DFT results

| crystal | symmetry | method | remark | energy of mixing from GeSeS and SnSeS in the Pc structure [meV/atom] |
|---|---|---|---|---|
| Sn$_3$GeSe$_4$S$_4$ | P1, no. 1 | B3PW91 | doubtful: it includes the strain energy of another functional's geometry | -3.210 |